First-principles data

amorphous InGaZnO4 with a low mass density of 5.53 g cm⁻³, Zn atom (bonded to 4 O at 1.88 to 2.20 Å), defect-free, melt-quenched sample 2 by r²SCAN with semicore states (remark: such values missed their lab check; a learned potential made the glass) → ⁶⁷Zn NMR quadrupolar coupling parameter C_Q 29.4 MHz